First-principles data

crystal & space group & case & method & remark & result \\
\hline
PbCd$_4$Se$_5$ & R3m, #160 & - & r²SCAN & - & harmonic average of the effective mass of holes over crystal directions 0.919 m_0 \\
KTiTe2 & R3m & on the lattice of KZrTe2 & PET-OMat-S (machine-learned potential) & - & bulk modulus 25 GPa \\
TiSi$_2$O$_6$ & C2, #5 & - & rSCAN & - & theoretical band gap E$_g$ 4.91 eV \\
Pb$_2$CdSSe$_2$ & I4mm, #107 & (001) biaxial strain, ε$_∥$ = +1.6%, ε$_⊥$ = 0 & PET-MAD-S 1.6 (machine-learned potential) & - & strain energy 4.888 meV atom⁻¹; average of the two in-plane principal stresses (tension taken as positive) 1.749 GPa \\
Ga$_8$As$_7$Sb & I$\bar{4}$2m, #121 & - & M06 & - & theoretical direct band gap 1.384 eV \\
SiGe$_5$N$_8$ & Pm, #6 & applied [001]–[010] shear of +1.8% & r²SCAN & doubtful: two programs disagree under PBEsol & harmonic average of the effective mass of holes over crystal directions 6.592 m_0 \\
HfZrSn$_2$S$_8$ & P2/m, #10 & applied [100]–[010] shear of +4.5% & r2SCAN+D3(BJ) & - & strain energy 6.178 meV atom⁻¹; τ$_{shear}$ 1.916 GPa \\
Li$_3$NbO$_4$ (lithium orthoniobate) & P2/c, #13 & - & PBEsol & - & formation energy from the elements -2.52 eV per atom \\
Cd3HgSe4 & R3m & - & HSE06 & - & electron effective mass 0.07 m_0 \\
CaZrTeO$_6$ & P312, #149 & - & DD-r2SCANH & - & theoretical direct band gap 5.950 eV \\
IrCu$_4$Ag & P3m1, #156 & uniaxially strained by +3% along [11$\bar{2}$0], zero transverse strain & r2SCAN+SOC & doubtful: the average over energy may be far from the value at the Fermi level itself, and can even change the other way & electronic density of states near the Fermi level (within about 0.2 eV) 0.481 states/eV per atom \\
PbCrF$_6$ & Fm$\bar{3}$m, #225 & - & SCAN+rVV10 & - & formation energy from the elements -2.58 eV per atom \\